Simulation summary

bare (110) face of molybdenum, reaction CHO2* → H* + CO2 at a full inhibitor layer of HCOOH (bound by HCOOH → CHO2* + ½ H2; 7.2 per nm²), 1.54 nm² cell by optB88-vdW//r²SCAN+rVV10 (remark: r2SCAN+rVV10 missed its lab check on layers' densities and losses) -> E_rxn, adsorbed final state 0.86 eV, energy change of reaction, with the gaseous product released from the surface 1.93 eV, ΔE_des (gaseous product) 1.08 eV
pristine TiN(100), tricarbonyl(1,3-cyclohexadiene)ruthenium adsorbed on a full inhibitor layer of pyridine (bound by pyridine → C5H4N* + ½ H2; 4.5 per nm²), 1.78 nm² cell by optB88-vdW//r²SCAN+rVV10 (remark: not checked against measurements; its electronic state is in doubt) -> E_ads of the molecule (negative = bound) -0.67 eV
low-density amorphous structure of InGaZnO4 at 5.53 grams per cubic centimetre, O atom (bonded to 1 In, 1 Ga and 2 Zn; 3.07 Å from the defect) at an O vacancy holding one H (charge -1; as H on metal; the missing O was bonded to 2 In, 1 Ga and 1 Zn; nearest metals Zn at 1.9 Å, Ga at 2.0 Å, In at 2.6 Å, In at 2.8 Å and Ga at 3.2 Å) by HSE06 on r²SCAN geometries (remark: such values missed their lab check; a learned potential made the glass; metals trap two of the electrons, and in HSE06 such forms are almost never as stable as charge +1) -> ¹⁷O QCC (C_Q) -1.39 MHz
delta-ZnCl2 (100), reaction Zn* + CH3CN(g) → Zn(CH3CN)* at a top Zn atom (originally bonded to 4 Cl), 1.82 nm² cell by RPBE//r²SCAN+rVV10 (remark: not checked against measurements) -> ligand-uptake reaction energy 0.08 eV
gaseous Al(MeCp)Me, name: methyl(methylcyclopentadienyl)aluminium by ωB97X-D3(BJ) -> shortest centre–ligand Al–C bond distance 1.996 Å, longest center-to-ligand Al–C distance 2.390 Å, C-Al-MeCp angle 130 degrees
tetragonal CoNb4P (P4/mcc, no. 124), r2SCAN structure by HSE06 + Boltzmann transport with a constant mean free path (remark: not checked against measurements) -> Δρ_⊥/ρ_0 (orbital, averaged over three axes, Bλ = 100 T·nm) 5.5 %, Δρ_⊥/ρ_0 (orbital, averaged over three axes, Bλ = 1000 T·nm) 130 %, orbital magnetoresistance with field parallel to current (average of three axes, B times mean free path = 100 T nm) 2.3 %, orbital magnetoresistance with field parallel to current (average of three axes, B times mean free path = 1000 T nm) 26 %
amorphous Al2O3 with 7.2 OH per 100 Å² of surface, reaction O-H* + AlMe2(OiPr) → O-AlMe(OiPr)* + CH4 (AlMe2(OiPr) = isopropoxodimethylaluminium) at a full inhibitor layer of aniline (bound by aniline + OH* → C6H6N* + H2O; 4.5 per nm²), less one molecule per cell,, 1.11 nm² cell, gas at 10 Pa by transition-state theory on r²SCAN+rVV10 (remark: not checked against measurements; an unconfirmed saddle; one patch of a glass that a learned potential made; other bonds change too; the slab has a lower form; with estimated vibrations) -> log10(r_net / s⁻¹) per site at 150 °C, competing reactions neglected -1.1, log10(r_net / s⁻¹) per site at 250 °C, competing reactions neglected -2.2, log10(r_net / s⁻¹) per site at 350 °C, competing reactions neglected -2.9
gaseous PH(OH), name: hydrido(hydroxo)phosphorus by binary-encounter-Bethe (BEB) theory on Hartree-Fock orbitals with an ωB97M-V threshold (remark: not checked against measurements) -> Maxwellian electron-impact ionization rate coefficient at T_e = 2 eV 2.7e-16 m³/s, Maxwellian electron-impact ionization rate coefficient at T_e = 3 eV 1.7e-15 m³/s, Maxwellian electron-impact ionization rate coefficient at T_e = 5 eV 9.2e-15 m³/s, Maxwellian electron-impact ionization rate coefficient at T_e = 10 eV 4.2e-14 m³/s
N_Rh defect 0.2 Å beneath the Al/Rh-terminated (110) surface of RhAl, N relaxes off the site by BEEF-vdW on rescaled rev-vdW-DF2 geometries (remark: the same calculation in rev-vdW-DF2 missed its lab check on pure metals; metastable, as the impurity lies lower away from the site) -> reaction energy of N-for-Rh substitution by NH3 gas, with 3/2 H2(g) and solid Rh as by-products 3.14 eV, segregation energy E_seg with respect to the same type of site at a depth of 4.3 Å (negative if this site is favoured) -1.08 eV
OH-terminated α-cristobalite SiO2(101) (4.9 single silanols/nm²), etch step (*O)3SiF + HF(g) + H2O(g) → (*O)2SiF2 + *OH + H2O(g) (HF breaking the Si-O back bond, with H2O as the proton's relay), 1.63 nm² cell by rev-vdW-DF2//r²SCAN+rVV10 (remark: r2SCAN+rVV10 missed its lab check on barriers; a better way to the gas may need less; a lower path may exist) -> effective barrier including desorption, defined as the largest rise from any state to a later state 1.46 eV
a-InGaO (In:Ga = 1:5), H atom (neighbours Ga at 2.18 Å (which has 4 O); nearest O at 2.46 and 2.51 Å) with the most spin in its sphere at interstitial H (charge 0; as H on metal; nearest metals Ga at 2.2 Å, Ga at 2.9 Å, In at 3.1 Å, Ga at 3.3 Å and Ga at 3.3 Å) by r²SCAN (remark: a learned potential made the glass; the structure isn't a minimum in HSE06; this form is never the stable one in HSE06) -> isotropic part of the ¹H hyperfine tensor 1324 MHz, smallest-magnitude principal value of the ¹H hyperfine tensor 1320 MHz, ¹H hyperfine coupling tensor principal component (intermediate in magnitude) 1323 MHz, largest-magnitude eigenvalue of the ¹H hyperfine matrix 1330 MHz
amorphous multicomponent oxide with In, Ga and Zn cations in a mole ratio of 10:1:1, In atom (bonded to 5 O at 2.10 to 2.18 Å) (the 2nd highest in coupling of 3 such), defect-free, quenched sample 2 by HSE06 on r²SCAN geometries (remark: such values missed their lab check, which had only other elements; a learned potential made the glass) -> ¹¹⁵In quadrupole coupling C_Q (eQV_zz/h) 183 MHz
substitutional Cu on Al sites at the Al3Sc(111)/TaN(0001) interface (WC-type TaN, Ta-terminated), one solute atom per 0.87 nm², matched at 1:4 surface cells, rotated by 0°, TaN strained by -1.6% and -1.6% by PBEsol (remark: not checked against measurements; an idealized interface, with no sites tried inside the TaN) -> energy change on moving the solute from a substitutional site in bulk Al3Sc to the most stable segregation site 0.29 eV
TiAl3 (I4/mmm), C trapped at a vacancy of Al, the lowest of the inequivalent Al sites, C next to 2 Ti and 3 Al by r²SCAN -> C vibrational energy ħω (lowest of three modes, frozen host lattice) 57 meV, energy quantum of the second-highest of the three localised carbon vibrations with the host held fixed 68 meV, highest vibrational mode energy ħω of C (host atoms fixed) 86 meV
wurtzite Al0.67Sc0.33N doped with 8.33% La on the cation sites, (0001) film at +2% biaxial strain, one quasi-random Al28Sc16La4N48 cell, lowest unconstrained path found for polarization reversal in 48 formula units by HSE06 on r²SCAN+rVV10 geometries -> calculated VBM–CBM gap (at the transition state) 3.40 eV
hcp Ca by RPBE (remark: not checked against measurements) -> total EPC strength λ 0.131, transport electron-phonon coupling constant λ_tr along a 0.107, transport electron-phonon coupling constant λ_tr along c 0.119, logarithmic mean phonon energy, ω_log 10.1 meV